DFT results

tetragonal AgCuGa2Se4 in No. 121 was studied in r²SCAN (remark: doubtful), where its κ_L (⊥ c, 300 K) equals 2.707 W/mK.
Within r²SCAN, tetragonal CaO8V2Zr in No. 119 (remark: doubtful) is found to have a κ_L (⊥ c, 300 K) of 5.294 W/mK.